Simulation summary

the reaction CH3CH2OH* → CH3CHOH* + H* on Ru(0001) precovered with 2.5 acac per nm², 1.59 nm² cell, acac: acetylacetonate
functional: RPBE//rev-vdW-DF2
remark: the reactant is unbound in this method, so this means little
reaction barrier measured from the adsorbed reactant: 0.81 eV

bond-breaking step that turns adsorbed CH3CH(CH3)CH3 into adsorbed CH3CH(CH2)CH3 plus hydrogen adatom on Al/Ru-terminated RuAl(110)
functional: r2SCAN+rVV10//rev-vdW-DF2
remark: the same calculation in rev-vdW-DF2 missed its lab check; the slab's lower magnetic state isn't used
reaction barrier measured from the adsorbed reactant: 0.63 eV
transition-state energy relative to the gas-phase reactant: -0.02 eV